Formula & Space group & Functional & Result & expt. \\
\hline
lithium tetrahydroberyllate & R$\bar{3}$, No. 148 & r²SCAN & density 0.71 g/cm^3; formation energy ΔE$_{cp}$ relative to the most competing phases 24 meV/atom; atomization energy per atom 2.66 eV/atom & - \\
B20 cobalt monosilicide & - & r²SCAN & density 6.86 g/cm^3; formation energy ΔE$_{cp}$ relative to the most competing phases -105 meV/atom; atomization energy per atom 5.18 eV/atom; density of states at the Fermi energy 0.14 per eV per atom & density = 6.506 g/cm³ (FeSi type) \\